Computed values

According to HISS, an interstitial Co atom in monoclinic HfO₂ (μ_tot(q = +2) = 1 μB, μ_tot(q = +1) = 2 μB) (remark: a lower electronic state was found; such values missed their lab check) has an emission width at 0 K (electron capture at charge +2) of 0.65 eV.